First-principles data

1. hexagonal Ti3ZnN [P63/mmc, No. 194], neutral N-on-Zn antisite, 30-atom simulation cell: optPBE-vdW density of states within about 0.4 eV of the Fermi energy 0.609 states/eV per atom
2. ZrPd6Bi [P4/mmm], neutral Pd-on-Bi antisite, 32-atom cell: DFT-PBEsol density of states within about 0.4 eV of the Fermi energy 0.420 states/eV per atom
3. hexagonal TiCoSi [P-62m, No. 189], substitutional In impurity at the Ti site, 1-in-9 replacement: r2SCAN+SOC (remark: doubtful: the average over energy may be far from the value at the Fermi level itself, and can even change the other way) density of states within about 0.4 eV of the Fermi energy 0.646 states/eV per atom
4. tetragonal RhPdZnAl [P4mm, No. 99]: r2SCAN+SOC density of states within about 0.4 eV of the Fermi energy 0.296 states/eV per atom
5. tetragonal WMo2Cr [P4/mmm, No. 123]: DFT-PBEsol density of states within about 0.4 eV of the Fermi energy 0.732 states/eV per atom
6. monoclinic Sr3Au4Al2 [C2/m, No. 12]: DFT (r2SCAN) density of states within about 0.4 eV of the Fermi energy 0.517 states/eV per atom
7. trigonal Hf2Nb4CN5 [P3m1, No. 156]: DFT-PBEsol density of states within about 0.4 eV of the Fermi energy 0.319 states/eV per atom
8. tetragonal CaPd12Sn3 [P4/mmm, No. 123], substitutional Pb impurity at the Sn site (site 2 of 2), 1-in-6 replacement: DFT (r2SCAN) density of states within about 0.4 eV of the Fermi energy 0.488 states/eV per atom
9. monoclinic Nb6Mo5Co [C2/m, No. 12]: hybrid DFT (HSE06) density of states within about 0.4 eV of the Fermi energy 0.475 states/eV per atom
10. cubic HfZrMoRh [F-43m, No. 216], substitutional Ag impurity at the Rh site, 1-in-8 replacement: DFT-PBEsol density of states within about 0.4 eV of the Fermi energy 0.759 states/eV per atom
11. tetragonal Mg2Ir5CuB2 [P4/mbm, No. 127]: DFT (LDA) (remark: doubtful) density of states within about 0.4 eV of the Fermi energy 0.517 states/eV per atom
12. tetragonal Pd4Cu [I4/mmm, No. 139]: mBEEF density of states within about 0.4 eV of the Fermi energy 1.391 states/eV per atom